DFT results

Q: What does DFT-HSE06 give for vanadium tungsten nitride (VWN2) [P-62m, No. 189] (remark: doubtful: it includes the strain energy of another functional's geometry)?
A: The E_mix (ref. WN and VN, both P-6m2) is -95.48 meV/atom.